DFT results

compound, space group, system, theory, remark, result
Fe4GaAl3, Pmmm, "(112) surface, slab: large", DFT-r2SCAN, -, adsorption energy of N by r2SCAN -0.13 eV; adsorption energy of O by r2SCAN -1.20 eV; adsorption energy of N less that of O by r2SCAN 1.074 eV
Fe7Al3 (001) surface, P4/mmm, slab: large, DFT-r2SCAN, -, adsorption energy of N by r2SCAN -1.32 eV; adsorption energy of O by r2SCAN -0.95 eV; adsorption energy of N less that of O by r2SCAN -0.371 eV
Pr3Ni4Ga4 (211) surface, I-43m, -, DFT-r2SCAN, -, adsorption energy of N by r2SCAN -1.54 eV
NbSn (210) surface, Pnma, slab: large, DFT-r2SCAN, -, adsorption energy of N by r2SCAN -1.68 eV
γ-Ni31Si12, -, -, DFT-r2SCAN, −0.55 eV on another face, adsorption energy of N by r2SCAN -0.78 eV